## Ba2GeO2S2 (P21/m), (010) surface, 6.1 Å film
r2SCAN+D3(BJ) results
calculated band gap: 3.79 eV

## CaMg2AsSb (No. 156)
DFT (PBEsol) results
calculated smallest direct gap: 1.038 eV